First-principles data

monoclinic NiPdAg2O4 (space group P2/m) was studied in PET-OMAD-S (machine-learned potential), where its Θ_D (elastic) equals 320.6 K.

monoclinic GaAlAs2Sb4 (space group Cm) was studied in HSE, where its density of electronic states g(E) within roughly 0.2 eV on either side of the Fermi level equals 0.165 states/eV per atom.

rhombohedral Sn4GeTe5 (space group R-3m) was studied in GAM, where its calculated minimum vertical band gap equals 0.364 eV.

Within SevenNet-l3i5 (machine-learned potential), orthorhombic YTeO (space group Cmce) is found to have a volume per atom of 21.2 Å³ per atom.

trigonal SnGe (space group P-3m1) (+0.8% equibiaxial strain in (0001)) was studied in GFN1-xTB (tight binding), where its strain-induced change in total energy equals 0.988 meV per atom and its ⟨σ_∥⟩ (tension positive) equals 0.665 GPa.

Within r²SCAN, trigonal Mg2Y2LuIn (space group P-3m1) is found to have an E_form of -0.31 eV atom⁻¹.

Within HSE, Mg3CdGe8 (space group R-3m) is found to have a calculated bandgap of 0.00 eV.

orthorhombic CuIrGeS4 (space group Imma) was studied in r²SCAN (remark: without LO-TO splitting), where its ω_max(Γ) equals 418 cm^-1.

Within r²SCAN, hexagonal Ca2AgCuAs2 (space group P-6m2) (remark: doubtful: the gap is so narrow that the bands may be inverted) is found to have an electron effective mass m* of 0.35 m0.

hexagonal Zr2N2Te (space group P63/mmc) (P = 10 GPa) was studied in GGA-PBEsol (remark: without LO-TO splitting), where its ω_max(Γ) equals 601 cm^-1.

Within PET-OMat-S (machine-learned potential), YPt2Cu (space group P4/mmm) (on the lattice of YPt2Pd) (remark: without LO-TO splitting) is found to have an ω_max(Γ) of 192 cm^-1.

rhombohedral GaAl4Sb3As2 (space group R3m) was studied in r²SCAN, where its lowest Γ-point phonon frequency excluding acoustic modes (imaginary reported as negative) equals 40.66 cm^-1.

Within r²SCAN, half-Heusler ScAuSn (uniaxial [001] strain of -3%) is found to have a strain-induced change in total energy of 6.815 meV per atom and a stress along the uniaxial loading direction (positive for tension) of -3.248 GPa.

Within PET-OMat-S (machine-learned potential), tetragonal Cu2CdO4 (space group I41/amd) is found to have a lowest Γ-point phonon frequency excluding acoustic modes (imaginary reported as negative) of 40.50 cm^-1.

Within PBEsol+SOC, Cu2MnZrSe4 (space group Fmm2) is found to have a total magnetic moment per atom of 0.00 μ_B/atom.

hexagonal Ru7Pt (space group P-6m2) was studied in GGA-PBEsol, where its density of electronic states g(E) within roughly 0.2 eV on either side of the Fermi level equals 0.842 states/eV per atom, its modulus of rigidity (Hill average) equals 181.4 GPa, its VRH Young's modulus equals 461.5 GPa, its C11 equals 597.2 GPa, its C12 equals 216.5 GPa and its C13 equals 191.7 GPa.